Computed values

At the r²SCAN level, the point defect V_S^0 in wurtz-stannite AgCd2GaS4 (site 2a at 0 0.82 0.16, S-rich) shows an E_f (unrelaxed) of 3.68 eV and a ΔM_net of 0.0 μ_B.
At the r²SCAN level, the point defect V_Si^0 in Pt3Si in Pnma, No. 62 (Si-rich) shows an E_f (unrelaxed) of 2.82 eV and a ΔM_net of 0.0 μ_B.